Computed values

Q: What does DFT (PBEsol) give for Co3 Ni3 S3 Sn4 Te1 (Cm)?
A: The mean atomic volume is 16.0 Å³/atom.